Calculated properties

According to rev-vdW-DF2, CH₃CH₂CH₃ adsorbed on the Mo (321) facet (remark: this method missed its lab check on binding energies) has a harmonic free energy of adsorption at 10 Pa (200 °C) of 0.65 eV, a harmonic free energy of adsorption at 10 Pa (300 °C) of 0.90 eV and a harmonic free energy of adsorption at 10 Pa (400 °C) of 1.13 eV.
According to DD-r2SCAN, S substituting for O (S_O) in MgO (magnesium oxide) (charge-state-specific ground-state geometry) (remark: not checked against measurements) has a relaxation volume (charge +2, Fermi level at the valence band top) of 20.7 Å³, a relaxation volume (charge +2, Fermi level at the conduction band bottom) of 41.4 Å³, a slope of the formation energy with tensile biaxial strain in the (001) plane (charge +2, Fermi level at the valence band top, minimum over orientations) of -345 meV/%, a slope of the formation energy with tensile biaxial strain in the (001) plane (charge +2, Fermi level at the valence band top, maximum over orientations) of -317 meV/%, a slope of the formation energy with tensile strain under uniaxial stress along [110] (charge +2, Fermi level at the valence band top, minimum over orientations) of -279 meV/% and a slope of the formation energy with tensile strain under uniaxial stress along [110] (charge +2, Fermi level at the valence band top, maximum over orientations) of -44 meV/%.
According to DD-PBE0 on HSE06 geometries, B on C's site next to B on C's site in 4H-SiC (space group P63mc) (4H polytype, charge +1, spin 1/2, on the quasi-cubic site of C and the quasi-cubic site of C, about C1 symmetry) (remark: probably depends on the cell's size) has a net spin on all the B atoms of 0.21 electrons, a net spin on all the C atoms of 0.67 electrons and a net spin on all the Si atoms of 0.12 electrons.
According to r²SCAN, the exchange of a host Al atom with a neighboring Al vacancy in Os₂Al₃ (space group I4/mmm, tetragonal) (2.78 Å hop from Wyckoff site 2a to Wyckoff site 4e on the Al sublattice, jump vector (0, 0, 0.2) in fractional coordinates) (remark: not checked against measurements) has an energy barrier of 2.19 eV and an energy barrier of the reverse jump of 0.82 eV.
At the TASK level, missing O atom near the interface of amorphous HfO₂ with amorphous SiO₂ (within non-crystalline HfO₂, 0.3 Å from interface no. 1) (remark: one site in one model; a lower structure may be missing; the same calculation in HSE06 missed its lab check) shows a transition level above valence band of amorphous HfO2 (+2/0) of 2.87 eV.
According to HSE06 + Boltzmann transport with a constant mean free path, LiSr₂Ge₃ (space group Pnnm, orthorhombic) (r²SCAN meta-GGA geometry, axes labelled b, a, c from longest to shortest) (remark: the same calculation in r2SCAN missed its lab check; so anisotropic that a polycrystal's value can lie far from the mean; numerically unsure, as it hardly conducts in one direction) has an ordinary weak-field Hall coefficient at 295 K (negative if electron-like) (field along a) of 1.97 ×10⁻¹⁰ m³/C, an ordinary weak-field Hall coefficient at 295 K (negative if electron-like) (field along b) of 16.3 ×10⁻¹⁰ m³/C, an ordinary weak-field Hall coefficient at 295 K (negative if electron-like) (field along c) of 25.5 ×10⁻¹⁰ m³/C and an ordinary weak-field Hall coefficient at 295 K (negative if electron-like) (averaged over directions) of 14.6 ×10⁻¹⁰ m³/C.
At the rev-vdW-DF2 level, C₂H₂(ads) → 2 CH(ads) on Ir(111) with 23.3 preadsorbed B atoms per nm² (slab cell with a surface area of 1.03 nm²) (remark: this method missed its lab check on clean surfaces' barriers; the saddle has no imaginary mode on a rigid slab; the surface itself rearranges; the layer rearranges into a higher form than its reference, and a lower one may exist; the search may have missed a lower arrangement of the layer) shows an energy of the transition state relative to the gas-phase reactant of -2.74 eV.
According to PBE0-D3(BJ), the gas-phase reaction WO(NMe2)4 → WO(NMe2)3 + NMe2 has a W-N distance to the leaving ligand in the reactant of 2.017 Å, a total Wiberg-Mayer bond order to the leaving ligand of 0.84, a relaxed force constant of the bond that breaks of 290 N/m, a Bader charge on the leaving ligand in the reactant of -0.45 e and an electronic dissociation energy to unrelaxed fragments of 334 kJ/mol.